Simulation summary

The point defect Mn(Ti) in rutile titania (P4_2/mnm) (charge -1, spin 2, about D2h symmetry, nucleus: Mn with 6 O at 1.94 to 2.09 Å, part of the defect and with the most spin) was studied in PBEsol on HSE06 geometries (remark: transition-metal guests' couplings missed their lab check; the orbital term is left out, and may be large), where its isotropic hyperfine constant a of ⁵⁵Mn equals -107 MHz and its dipolar part T of the ⁵⁵Mn hyperfine interaction (A∥ = a_iso + 2T) equals 24.3 MHz.